Simulation summary

Within LAK on r²SCAN geometries, an O atom (bonded to 1 In, 1 Ga and 1 Zn; 3.38 Å from the defect) at an O vacancy (charge 0; the missing O was bonded to 1 In and 2 Ga; nearest metals Ga at 1.9 Å, In at 2.2 Å, Ga at 3.0 Å, In at 3.0 Å and Zn at 3.5 Å) in am-InGaZnO4 (remark: such values missed their lab check; a learned potential made the glass; includes a lasting rearrangement of the glass; the sign means little, as η is near 1) is found to have a quadrupole coupling C_Q of ¹⁷O of -4.28 MHz.